Simulation summary

Pd4Os3 in C2/m, monoclinic by BEEF-vdW => density of states N(E) averaged over approximately EF ± 0.4 eV 1.084 states/eV per atom
Ga5PdPtCa in Imm2, orthorhombic by r2SCAN meta-GGA => density of states N(E) averaged over approximately EF ± 0.2 eV 0.268 states/eV per atom
stannite Cu2CdGeSe4 in I-42m, Hg substituting for Cd, 1 in 5 by WC => calculated E_LUMO − E_HOMO 0.000 eV
ZnCo3(11-20) surface in P-6m2, hexagonal, t_film = 7.5 Å by HSE06 hybrid DFT (remark: doubtful: the cells may be in different spin or electronic states, so their differences needn't come from the stated change) => net spin moment 1.41 Bohr magnetons per atom
Fr2BiF6, (10-11) film, about 8 Å thick (on the ordered crystal's own axes), with Cl for the outermost F by r2SCAN meta-GGA (remark: doubtful) => work function Φ 6.52 eV
Hg5CdSe2Te4 in Cm, monoclinic, neutral tellurium-on-selenium antisite defect (next to 4 Hg), 36 atoms/cell by HSE06 hybrid DFT => calculated E_LUMO − E_HOMO 0.091 eV
In5P2Sb3 in Immm, orthorhombic by BEEF-vdW => density of states N(E) averaged over approximately EF ± 0.2 eV 0.553 states/eV per atom
orthorhombic Co2Si(110) surface, t_film = 7.3 Å by r2SCAN meta-GGA => average distance from each atom to its closest neighbor 2.287 angstrom, slab thickness between the outermost nuclei 6.886 angstrom, minimum distance between any two atoms 2.223 angstrom